Computed values

gas-phase reaction MnEt(CO)5 → MnEt(CO)4 + CO / a collision-limit estimate on PBE0-D3(BJ) (remark: not checked against measurements) / log10 of an upper bound on the high-pressure rate constant in s⁻¹ (200 °C): 6.2 / log10 of an upper bound on the high-pressure rate constant in s⁻¹ (300 °C): 8.1 / log10 of an upper bound on the high-pressure rate constant in s⁻¹ (400 °C): 9.5
otherwise clean GaAs(111)B-2×2, reaction CH3* → CH3(g) (desorption of a radical) at a surface As adatom, a neighbouring As bears nothing, 1.66 nm² cell / r2SCAN+rVV10 (remark: not checked against measurements) / desorption energy: 0.83 eV
a-In-Zn-O with an In:Zn atomic ratio of 1:1 / r²SCAN (remark: a learned potential made the glass) / share of O atoms with coordination number 3: 17 % / share of O atoms with coordination number 4: 81 % / share of O atoms with coordination number 5: 2 %
(2×1)-reconstructed Si0.5Ge0.5(100) with each dimer atom capped by a single H, C atom (in C4H12HfO4; bonded to 3 H and O; C-O 1.46 Å) of reacted Hf(OMe)4 (inserted into a surface Ge-Si bond), surface coverage 0.82 nm⁻² / r2SCAN ΔSCF on r2SCAN+rVV10 geometries (remark: not checked against measurements; one random arrangement of the alloy; other products may be lower) / initial-state part of the C 1s shift (relative to C bonded to 3 H and O in gaseous Hf(OMe)4): 1.26 eV
gas-phase reaction ZnMe(NMe2) → ZnHMe + MeN=CH2 / ωB97M(2)//PBE0-D3(BJ) (remark: not checked against measurements) / activation enthalpy at 298 K (one step): 179.5 kJ/mol
B_Si in NbSi2(10-12) (Si termination, depth 0.4 Å), B shifts off the site during geometry optimization / rev-vdW-DF2 / height of B above the clean surface's top atoms: -1.65 Å / displacement of B from the lattice site: 1.29 Å / distance from B to the nearest Si: 2.00 Å / distance from B to the nearest Nb: 2.42 Å / Bader charge of B: -1.55 e / largest displacement of a host atom: 0.21 Å
Ta(NH2)I3* isomerization to Ta(HI)(NH)I2* on ε-TaN(10-11) (N termination) / r2SCAN+rVV10//rev-vdW-DF2 (remark: the same calculation in rev-vdW-DF2 missed its lab check; the barrier may be far too high, as the path may not begin at the reactant's lowest pose; only an estimate, as no saddle converged) / activation barrier from the adsorbed reactant: 1.92 eV
TMS-functionalized α-cristobalite SiO2(101) with 2.4 O-TMS and 2.4 OH per nm², O atom (bonded to C and Si of the surface; accepting an H bond from O) of reacted atomic O (turned into CH3O (with CH3 from the slab, on Si)), surface coverage 0.61 nm⁻² / r2SCAN+rVV10 (remark: one of several forms of this termination; other products may be lower) / bond length O-C (to the surface): 1.43 Å / bond length O-Si (to the surface): 1.66 Å / hydrogen-bond length from H to its acceptor (accepted from O): 1.68 Å / height above the adsorbate-free surface's top heavy atom: -2.1 Å
clean a-InGaZnO4 slab, intact adsorbed CHF3, surface coverage 0.86 nm⁻² / r2SCAN on r2SCAN+rVV10 geometries (remark: one small patch, and a learned potential made the glass) / shift of the vacuum level by the adsorbate (relative to the adsorbate-free surface): -0.12 eV
zinc-blende CdS in F-43m, Si on Cd's site / DD-RSH-CAM (remark: this charge state isn't settled) / distance from the Si atom to its nearest neighbour, S (charge +2): 2.17 Å / displacement of the Si atom from the lattice site (charge +2): 0.01 Å
missing O atom near the interface of amorphous SiO2 with amorphous InGaZnO4, atomistic model 2, 5.3 Å into the amorphous SiO2 from interface 2, total charge +1, reaction: among the atoms of Si-H-Si, a step that breaks O-Si and Si-H and forms Si-Si and O-H / HSE06 + transition-state theory with a kT/h prefactor (remark: one path at one site in one model; a more direct path may be much lower; an end point may not be fully relaxed; may include a change elsewhere in the stack; more than one step, with one saddle converged; the products have a lower arrangement; not checked against measurements) / log10 of the zero-point-corrected reverse rate per second (at 125 °C): -3.7 / log10 of the zero-point-corrected reverse rate per second (at 400 °C): 3.3
SiMe3Cl adsorbed on Ge(100)-(2×1), with one OH and one H on each dimer, and every OH on the same side of the row, molecular adsorption, coverage 0.78 nm⁻² / r2SCAN+rVV10 (remark: at best metastable, as a reacted form is lower in r2SCAN+rVV10) / net Bader charge on the adsorbate: 0.02 e / vacuum level shift on adsorption: -0.27 eV